DFT results

We ran LAK on K3TaO8 in I-42m (remark: doubtful: it includes the strain energy of another functional's geometry) and found that its enthalpy of formation is -1.7 eV/atom.